Simulation summary

The reaction As-Se + NH3 → As-NH2 + H-Se of one molecule with one As-Se bond in vitreous As2Se3 (at one 2.46 Å bond picked for a low transition state, with the attacked As bonded to 3 Se, and the leaving Se to 2 As at an angle of 91° to the bond, before the molecule comes) was studied in r2SCAN+rVV10 (remark: a learned potential made the glass), where its net Bader charge of the arsenic atom under attack equals 0.50 e and its atoms-in-molecules (AIM) net charge of the leaving selenium equals -0.35 e.